We ran SevenNet-0 (machine-learned potential) on InAl2NAs2 (I-4m2) (+2% biaxial strain in the (001) plane) and found that its atomic volume is 19.5 A^3/atom.